At the PBEsol ΔSCF on r2SCAN+rVV10 geometries level, an In atom (in CH4InO; bonded to O and C, and to 2 O of the surface) of the adsorbed product of the step O-InMe2* + H2O → O-InMe(OH)* + CH4 (earlier: InMe3 binds at O-H and loses Me as CH4) on hydroxylated cubic bixbyite In₂O₃(111) (3.4 bridging OH/nm²) (adsorption density 0.56 nm⁻²) (remark: its lab check passed, but had no case like this; the product may have lower forms) shows an In 3d5/2 relative binding energy (substrate line set to zero) of 1.02 eV. According to PBE0-D3(BJ)//ωB97X-D3(BJ), the gas-phase dissociation SeCl(NiPr2) → Se(NiPr2) + Cl (remark: not checked against measurements) has a BDE at 0 K of 2.54 eV. According to r2SCAN+rVV10, a 2-atom Mg cluster on α-cristobalite SiO2(101) with 4.9 single silanols per nm² (lowest flat-lying form) has a shortest Mg-Mg bond length in the cluster of 3.34 Å, a d_min to surface O of 2.21 Å, an overall charge state of the cluster from Bader charge analysis of 0.31 e, a Hirshfeld-partitioned net spin moment on the supported cluster of 0.0 μB and an adhesion energy from a single-point free-cluster reference at the supported geometry (positive if bound) of 0.46 eV. At the r2SCAN on r2SCAN+rVV10 geometries level, a Cl atom (bonded to Hf, and to Ti of the surface; one of 3 alike) of intact adsorbed HfCl4 on hydroxylated anatase TiO2(001), with 4.7 terminal OH per nm² (coverage 0.78 per nm²) (remark: the real surface's full reconstruction is left out) shows a Cl Bader charge (ground state) of -0.67 e, a q_Bader(Cl) with the core hole (hole charge included) of 0.03 e, an adsorbate Bader electron gain in the core-hole state (overstates charge transfer) of 0.23 and a range of initial-state Cl 2p3/2 core-level shifts among like atoms (max − min) of 0.16 eV. At the r2SCAN+rVV10 level, one Ar atom in La₂Si₂O₇ (amorphous) (at one cell's bottleneck, in a ring of 2 La, 2 Si and 4 O atoms, centred 1.89 Å from the nearest atom of the undisturbed glass, closest contact Ar to O 2.49 Å) (remark: not checked against measurements; a learned potential made the glass; bonds of the glass change) shows an overall permeation barrier along the optimal minimum-energy path (MEP) through the glass, referenced to the isolated gas species of 2.82 eV, a diffusion barrier (highest point on the lowest-barrier path through the glass, relative to the lowest-energy site) of 2.45 eV and a zero-point contribution to the permeation barrier of 0.04 eV. At the rev-vdW-DF2 level, the elementary step cyclo[C(CH₂CH₃)CH₂CH₂CH₂CH]_ads → cyclo[C(CH₂CH₃)CH₂CH₂CHCH]_ads + H_ads at the Al-terminated NiAl(100) surface shows a TS C···H distance (bond cleavage) of 1.86 Å, an imaginary frequency of the transition state (magnitude, rigid slab) of 469 cm-1, a transition-state net Bader charge of the adsorbate of -1.57 e and a zero-point energy correction to the forward activation energy of -0.15 eV. At the RPBE on r2SCAN geometries level, vacancy-assisted Hf migration in niobium in Im3̄m, cubic (Nb-site substitutional–vacancy pair, vacancy also on the Nb site) (remark: the same calculation in r2SCAN missed its lab check on differences between solutes) shows a Q with thermal equilibrium vacancies of 2.88 eV and a diffusion activation energy at constant vacancy concentration of 0.27 eV. At the LC-ωPBE-D3(BJ)/SMD//B3LYP-D4 level, the acetic acid-assisted hydrolysis of the Si-N bond of Si(NHSiH₃)₂(OH)-NHSiH₃ (a cluster model of silicon nitride) in aqueous solution (3 additional explicit water molecules, 1 M etchant, associative mechanism) (remark: this method missed its lab check; in ωB97M-V/SMD it lies below a neighboring minimum, so is no barrier from that side) shows a relative free energy of TS2 at 25 °C (Si-N cleavage, separated reactants taken as zero) of 27.6 kJ mol⁻¹.